Y₂O₂Te (space group Fddd) was studied in r²SCAN, where its shear modulus equals 44.1 GPa, its Young's modulus equals 117 GPa, its Poisson ratio equals 0.32, its density equals 5.93 g/cm³, its hydrostatic bulk modulus equals 109 GPa and its universal anisotropy index equals 0.60. Rb₄RuH₆ (space group R3̄c) was studied in HSE, where its computed least direct gap equals 1.66 eV and its computed band gap with spin-orbit coupling equals 1.61 eV. Within r²SCAN, Hf₃Co₂Ni (space group Cmmm) is found to have a quadrupole coupling size (Ni) of 1.75 MHz and a highest NQR line (Ni) of 0.874 MHz. LaNiRhSbP (space group P4/nmm) was studied in r²SCAN, where its permittivity at 633 nm (ε1) equals 1.5 and its permittivity at 633 nm (ε2) equals 11. Na2YMnSe4 (space group P2/m) was studied in r²SCAN, where its volume equals 24 Å³/atom. Within r²SCAN, ordered K₀.₅Na₀.₅BaBO₃ (space group C2/m) is found to have a mean Bader charge (K) of 0.83 e, a mean Bader charge (Na) of 0.88 e, a mean Bader charge (Ba) of 1.60 e, a mean Bader charge (B) of 2.37 e and a mean Bader charge (O) of -1.61 e. NaGdTi₂O₆ (space group Pmn2₁) was studied in r²SCAN, where its energy above hull equals 26 meV/atom, its cohesive energy equals 6.44 eV/atom and its density equals 5.55 g/cm³. Within r2SCAN+rVV10, C12H4N2S2 (space group P-1) is found to have an electron mass (at 13° from [1−10]) of 0.96 m_e and an electron mass (at 25° from [110]) of 2.1 m_e. Within r²SCAN, Sr₂PtAu (space group P2₁/m) (remark: metallic, and in good metals electrons carry most of the heat) is found to have a bulk over shear modulus of 2.11, a longitudinal sound speed of 3.11 km/s, a transverse sound speed of 1.68 km/s, a mean sound speed of 1.87 km/s, a Debye temperature of 184 K and a minimum lattice thermal conductivity of 0.39 W/(m K). Ta₂Ir₂AlSb (space group I4̄2d) was studied in r2SCAN shifted to the HSE06 gap, where its refractive index at 589 nm (across c) equals 4.85 and its refractive index at 589 nm (along c) equals 5.05. Within r²SCAN, BaCa₂MgSi₂O₈ (space group P3̄) is found to have an electron density of states mass of 0.43 m_e, an effective density of conduction states at 300 K of 7.2e+18 per cm³, a distance to the next conduction band of 0.47 eV, a hole mass of 6.4 m_e, a hole density of states mass of 10 m_e and an effective density of valence states at 300 K of 8.4e+20 per cm³. Li₃BiMg₂O₆ (space group C2/m) was studied in r²SCAN, where its distance to the next valence band equals 0.08 eV.